Simulation summary

Formula	Space group	System	Functional	Mean nearest-neighbour distance [Å]	min. Si–1NN distance [Å]	Longest center-to-vertex distance in the Si coordination polyhedron [Å]
La3Si2	P4/mbm	-2.4% (001) biaxial strain, out-of-plane dimension fixed	r2SCAN meta-GGA	2.862	2.386	2.386